DFT results

Formula, Space group, Case, Functional, Remark, Result
monoclinic zirconia, "P2_1/c, monoclinic", nearest-neighbor Al_{Zr}–H_{i} pair, HSE06 hybrid DFT, the host may rearrange around Al_Zr–H_i(+2); shallow levels aren't counted, highest stable charge 2 e
monoclinic hafnium oxide, "P2_1/c, monoclinic", nearest-neighbor Al_{Hf}–Cu_{i} pair, HSE06 hybrid DFT, shallow levels aren't counted, highest stable charge 3 e; lowest stable charge -2 e
rutile tin dioxide, -, nearest-neighbor Sb_{Sn}–Zn_{Sn} pair, HSE06 hybrid DFT, shallow levels aren't counted, highest stable charge 2 e; lowest stable charge -1 e
silicon, -, nearest-neighbor Au_{Si}–In_{Si} pair, HSE06 hybrid DFT, shallow levels aren't counted, highest stable charge 1 e; lowest stable charge -2 e
gallium arsenide, -, nearest-neighbor Sn_{Ga}–V_{As} pair, HSE06 hybrid DFT, Sn_Ga–v_As can rearrange into a lower defect; shallow levels aren't counted, highest stable charge 2 e
indium phosphide, -, nearest-neighbor Sn_{In}–H_{i} pair, HSE06 hybrid DFT, shallow levels aren't counted, highest stable charge 2 e; lowest stable charge 0 e
alpha-quartz silica, -, nearest-neighbor S_{O}–V_{Si} pair, HSE06 hybrid DFT, shallow levels aren't counted, highest stable charge 2 e
α-alumina, "R-3c, rhombohedral", nearest-neighbor Y_{Al}–V_{Al} pair, HSE06 hybrid DFT, the host may rearrange around Y_Al–v_Al(+3); Y_Al–v_Al can rearrange into a lower defect; shallow levels aren't counted, highest stable charge 3 e
zinc-blende Si0.5Ge0.5, "F-43m, cubic", "nearest-neighbor Sn_{Ge}–V_{Ge} pair, an ordered alloy", HSE06 hybrid DFT, Sn_Ge–v_Ge(0) can rearrange into a lower defect; shallow levels aren't counted, highest stable charge 0 e
IGZO, "P2/m, monoclinic", "nearest-neighbor Zn_{Ga}–V_{O} pair, an ordered alloy", HSE06 hybrid DFT, shallow levels aren't counted, highest stable charge 1 e; lowest stable charge -1 e
zinc-blende ZnS, F-43m, Ag on Zn's site next to interstitial H, HSE06 hybrid DFT, shallow levels aren't counted, highest stable charge 1 e; lowest stable charge -2 e
aluminum nitride, -, nearest-neighbor Sc_{Al}–Ti_{Al} pair, HSE06 hybrid DFT, shallow levels aren't counted, highest stable charge 1 e; lowest stable charge -1 e